| formula | symmetry | theory | theoretical electronic band gap [eV] |
|---|---|---|---|
| CuAl4 | Ccce | r²SCAN | 0.00 |
| TiSi7C8 | P3m1, #156 | B3LYP | 2.25 |